DFT results

Stillinger-Weber (force field) predicts that S2TeZn3 (#156) (under biaxial strain of -0.5% in the (0001) plane) has an energy difference ΔE with respect to the unstrained lattice of 0.772 meV/atom and a ⟨σ∥⟩ (tension positive) of -1.090 GPa.

DFT-PBEsol predicts that Zn3S2Se (I-4m2) (-1.5% biaxial strain in the (100) plane) has an energy difference ΔE with respect to the unstrained lattice of 4.677 meV/atom and a ⟨σ∥⟩ (tension positive) of -2.100 GPa.

PET-MAD-S 1.6 (machine-learned potential) gives ordered Sn0.4Ge0.2Si0.4 (#166) (under biaxial strain of -0.8% in the (0001) plane) an energy difference ΔE with respect to the unstrained lattice of 1.333 meV/atom and a ⟨σ∥⟩ (tension positive) of -0.994 GPa.

optPBE-vdW predicts that PtS6SnZr (#156) (+1.5% shear, axes [1-100] and [0001]) has an energy difference ΔE with respect to the unstrained lattice of 0.136 meV/atom and a σ_shear of 0.123 GPa.

PET-MAD-S 1.6 (machine-learned potential) predicts that chalcopyrite CuInS2 (#122) (+3% (001) biaxial strain, out-of-plane dimension fixed) has an energy difference ΔE with respect to the unstrained lattice of 16.12 meV/atom and a ⟨σ∥⟩ (tension positive) of 3.806 GPa.

DFT-r2SCAN predicts that B2PAs (I-42d) (-0.8% biaxial strain in the (100) plane) has an energy difference ΔE with respect to the unstrained lattice of 1.956 meV/atom and a ⟨σ∥⟩ (tension positive) of -3.022 GPa.

rMS-RPBEl gives wurtzite ZnSe (P63mc) (+1% uniaxial strain along [11-20], other dimensions held) an energy difference ΔE with respect to the unstrained lattice of 0.874 meV/atom and a σ_uniaxial (tensile > 0) of 1.059 GPa.

optB88-vdW gives GeS2 (#152) (under biaxial strain of -1.5% in the (0001) plane) an energy difference ΔE with respect to the unstrained lattice of 2.339 meV/atom and a ⟨σ∥⟩ (tension positive) of -1.105 GPa.

SevenNet-l3i5 (machine-learned potential) predicts that O2PbV (#166) (uniaxial strain ∥ [11-20]: +1%) has an energy difference ΔE with respect to the unstrained lattice of 0.073 meV/atom and a σ_uniaxial (tensile > 0) of 0.237 GPa.

DFT-PBEsol gives ordered BeTe0.75Se0.25 (#38) (+3% (010) biaxial strain, out-of-plane dimension fixed) an energy difference ΔE with respect to the unstrained lattice of 15.93 meV/atom and a ⟨σ∥⟩ (tension positive) of 3.691 GPa.

DFT-r2SCAN gives In2O3 (Pbcn) (+1.5% uniaxial strain along [010]) an energy difference ΔE with respect to the unstrained lattice of 1.855 meV/atom and a σ_uniaxial (tensile > 0) of 3.238 GPa.

DFT-r2SCAN gives TiAg (Pmma) (-2.4% biaxial strain in the (010) plane) (remark: doubtful) an energy difference ΔE with respect to the unstrained lattice of 9.600 meV/atom.